We ran hybrid DFT (HSE06) on a free-standing 2D crystal of BiAsSe₃ in No. 160 (layer count 1) and found that its ionization potential is 6.13 eV.
When Re substituting for Sn in Cu2ZnSnS4 in I-42m (1 in 5) is calculated with DFT (PBEsol), the total magnetic moment per cell is 1.074 μB and the largest local magnetic moment (spin contribution) is 0.472 μB.
When a Mo dopant on an Al site in cubic AlP (1 of 27 replaced) is calculated with WC (remark: doubtful: the moment doesn't fit the electron count, so bands are partly filled on this k-mesh), the total magnetic moment per cell is 1.754 μB and the largest local magnetic moment (spin contribution) is 1.068 μB.
We ran r2SCAN-L on the (100) BaCuGa₃ surface in No. 107 (8.8 Å thick layer) (remark: doubtful) and found that its density of states within about 0.2 eV of the Fermi energy is 0.621 states/eV per atom.
When a neutral vacant K site in KLaO₂ in No. 194 (periodic cell with 32 atoms) is calculated with SCAN+rVV10, the calculated largest eigenvalue gap in the neighborhood of the Fermi level is 4.151 eV and the calculated energy separation between the highest filled and lowest empty states is 0.000 eV.
When the (11-20) Zr₂Zn₂GaAl surface in No. 187 (6.4 Å thick layer) is calculated with DFT (PBEsol), the work function is 4.57 eV.
When a (10-10)-oriented slab of Nb₄V₂C₃ (t_film ≈ 9 Å, surface ∥ parent {11-20}_hex, Hf replacing the outermost Nb) is calculated with hybrid DFT (HSE06), the density of states within about 0.2 eV of the Fermi energy is 0.391 states/eV per atom.
We ran EAM (force field) on the (010) Ta₁₁W surface in No. 65 (6.9 Å thick layer) and found that its surface energy σ is 1.98 J/m^2.